monoclinic Pb2Zn2SSe3 (Pm) | GGA-PBEsol | mean distance from the Zn site to its 6 nearest neighbours 2.742 Å
monoclinic Pb2ZnSn3S6 (C2/m) | GGA-PBEsol | mean distance from the Zn site to its 6 nearest neighbours 2.656 Å
ZnIn2Cl4 (C2/m) | r2SCAN+rVV10 | mean distance from the Zn site to its 6 nearest neighbours 2.462 Å
monoclinic K3MgZnBiO6 (C2) | HSE06 hybrid DFT | mean distance from the Zn site to its 6 nearest neighbours 2.198 Å
monoclinic ZnSi (P21/m) | r2SCAN meta-GGA | mean distance from the Zn site to its 6 nearest neighbours 2.607 Å
monoclinic Sr5ZnO6 (C2/m) | r2SCAN meta-GGA | mean distance from the Zn site to its 6 nearest neighbours 2.414 Å
monoclinic SrZn4S5 (C2/m) | r2SCAN meta-GGA | mean distance from the Zn site to its 6 nearest neighbours 2.613 Å
Zn5NiO6 (C2/m) | r2SCAN meta-GGA | mean distance from the Zn site to its 6 nearest neighbours 2.130 Å